Simulation summary

With GGA-PBE, we obtain for alpha-CsPbBr3 (+0.75% biaxial strain in the (001) plane) a me* of 0.23 mₑ.
Calculations on Ca1 Hf1 O6 Sc2 (R-3) (at 3 GPa) with r2SCAN+rVV10 (remark: doubtful) yield a me* of 1.44 mₑ.
With GGA-PBE, we obtain for ordered Ge0.125Si0.875C (P3m1) (+1.5% uniaxial strain along [0001]) a me* of 0.36 mₑ.
Calculations on Br3 Cs2 I3 Sn1 (Fmm2) (+4.5% shear strain between [001] and [010]) with MS2 yield a me* of 0.29 mₑ.